DFT results

rhombohedral BAlSb2 (space group R3m, #160), Ge atom occupying a B lattice site, 1 of 7 replaced
functional: r2SCAN+SOC
density of states within about 0.4 eV of the Fermi level: 0.120 states/eV per atom

hexagonal NbMoTe4 (space group P-6m2, #187)
functional: r²SCAN
density of states within about 0.4 eV of the Fermi level: 0.430 states/eV per atom

PtNiSiGe (space group P21)
functional: LDA
density of states within about 0.4 eV of the Fermi level: 0.313 states/eV per atom

Ta2WMoSe8 (space group Pmm2), neutral Se vacancy (next to 2 Ta and 1 W), 24-atom cell
functional: PBE+D3(BJ)
density of states within about 0.4 eV of the Fermi level: 0.400 states/eV per atom

cubic NiVSi (space group F-43m, #216), neutral vanadium-on-Ni antisite, 24-site supercell
functional: WC
remark: doubtful
density of states within about 0.4 eV of the Fermi level: 0.702 states/eV per atom
spin polarisation near the Fermi level: 44.38 %

orthorhombic GaZnMg14 (space group Amm2, #38), Ag atom occupying a Mg lattice site (site 7 of 7), 1 of 28 replaced
functional: PBE
density of states within about 0.4 eV of the Fermi level: 0.389 states/eV per atom

tetragonal GeSi2C2Sn (space group I-4m2, #119)
functional: AM05
density of states within about 0.4 eV of the Fermi level: 0.151 states/eV per atom

rhombohedral Ni3CoSi8 (space group R-3m, #166), As atom occupying a Si lattice site (site 3 of 4), 12.5% As doping
functional: TPSS
density of states within about 0.4 eV of the Fermi level: 0.316 states/eV per atom

CsCl-type HgLi (space group Pm-3m, #221), Ag atom occupying a Hg lattice site, 1 of 16 replaced
functional: SCAN
density of states within about 0.4 eV of the Fermi level: 0.296 states/eV per atom

rhombohedral FeV3Zr2 (space group R-3m, #166), Mo atom occupying a Zr lattice site, 1 of 8 replaced
functional: PBEsol
density of states within about 0.4 eV of the Fermi level: 0.977 states/eV per atom

Li (space group Fm-3m), neutral Li interstitial, 36-atom cell
functional: r²SCAN
density of states within about 0.4 eV of the Fermi level: 0.437 states/eV per atom

cubic IrNb3 (space group Pm-3n, #223), neutral vacant Ir site, 32-site supercell
functional: BLYP
density of states within about 0.4 eV of the Fermi level: 0.909 states/eV per atom